Compound; Case; Method; Remark; Result
amorphous In-Ga-Zn oxide (In:Ga:Zn = 1:1:2); "Ga atom (bonded to 4 O; 2.84 Å from the defect) at an O vacancy holding one H (charge -1; as H on metal; the missing O was bonded to 2 In and 2 Zn; nearest metals In at 1.7 Å, Zn at 1.9 Å, Zn at 2.0 Å, Zn at 2.6 Å and Zn at 3.3 Å)"; HSE06 on r²SCAN geometries; "such values missed their lab check; a learned potential made the glass; it may ionize in a larger cell; metals trap two of the electrons, and in HSE06 such forms are almost never as stable as charge +1; includes a lasting rearrangement of the glass"; ⁷¹Ga quadrupolar coupling constant C_Q -22.1 MHz
a-InGaZnO4 obtained at a quenching rate of 270 K ps⁻¹; "Ga atom (bonded to 4 O; 3.44 Å from the defect) at interstitial H (charge +1; as a hydroxyl; nearest metals Ga at 2.3 Å, Zn at 2.5 Å, Zn at 2.6 Å, Ga at 2.6 Å and Zn at 2.8 Å)"; HSE06 on r²SCAN geometries; "such values missed their lab check; a learned potential made the glass; includes a lasting rearrangement of the glass"; ⁷¹Ga quadrupolar coupling constant C_Q 10.8 MHz
gallium zinc oxide (amorphous, 1 Ga per 5 Zn); "Ga atom (neighbours O at 1.82, 1.84 and 1.88 Å; H at 1.64 Å; nearest metal Zn at 2.97 Å; 1.64 Å from the defect) at an O vacancy holding one H (charge +1; as H on metal; the missing O was bonded to 1 Ga and 2 Zn; nearest metals Ga at 1.9 Å, Zn at 2.0 Å, Zn at 2.6 Å, Zn at 2.8 Å and Zn at 2.9 Å)"; HSE06 on r²SCAN geometries; "such values missed their lab check; a learned potential made the glass; includes a lasting rearrangement of the glass"; "⁷¹Ga quadrupolar coupling constant C_Q 10.2 MHz; asymmetry parameter of the nuclear quadrupole interaction 0.40"
gallium zinc oxide (amorphous, 2 Ga per 1 Zn); "Ga atom (bonded to 4 O; 3.78 Å from the defect) at an O vacancy (charge +2; the missing O was bonded to 3 Ga; nearest metals Ga at 2.0 Å, Ga at 2.2 Å, Ga at 2.4 Å, Zn at 3.1 Å and Ga at 3.1 Å)"; DFT (r2SCAN); "such values missed their lab check; a learned potential made the glass"; "⁷¹Ga quadrupolar coupling constant C_Q -19.6 MHz; asymmetry parameter of the nuclear quadrupole interaction 0.82"
amorphous indium gallium zinc oxide with an atomic ratio of In:Ga:Zn = 2:3:1; "Ga atom (bonded to 4 O and 1 H; to 5 O without the defect; 1.87 Å from the defect) at an O vacancy holding one H (charge +1; as H on metal; the missing O was bonded to 1 In, 2 Ga and 1 Zn; nearest metals Ga at 2.0 Å, Ga at 2.2 Å, Zn at 2.2 Å, In at 2.6 Å and Ga at 2.9 Å)"; HSE06 on r²SCAN geometries; "such values missed their lab check; a learned potential made the glass; includes a lasting rearrangement of the glass"; ⁷¹Ga quadrupolar coupling constant C_Q -12.4 MHz
amorphous indium gallium zinc oxide with an atomic ratio of In:Ga:Zn = 4:2:3; Ga atom (bonded to 4 O at 1.82 to 1.89 Å), quenched sample no. 3, free of defects; HSE06 on r²SCAN geometries; "such values missed their lab check; a learned potential made the glass"; ⁷¹Ga quadrupolar coupling constant C_Q 18.0 MHz
amorphous Ga2O3; Ga atom (bonded to 4 O at 1.85 to 1.87 Å), defect-free, quenched sample 4; DFT (r2SCAN); "such values missed their lab check; a learned potential made the glass"; "⁷¹Ga quadrupolar coupling constant C_Q -18.8 MHz; asymmetry parameter of the nuclear quadrupole interaction 0.17"
amorphous indium gallium zinc oxide with an atomic ratio of In:Ga:Zn = 4:1:1; "Ga atom (bonded to 4 O; 3.63 Å from the defect) at an O vacancy (charge +2; the missing O was bonded to 3 In and 1 Zn; nearest metals In at 2.3 Å, In at 2.4 Å, In at 2.4 Å, Zn at 2.7 Å and Ga at 3.6 Å)"; DFT (r2SCAN); "such values missed their lab check; a learned potential made the glass; includes a lasting rearrangement of the glass"; "⁷¹Ga quadrupolar coupling constant C_Q -10.0 MHz; asymmetry parameter of the nuclear quadrupole interaction 0.57"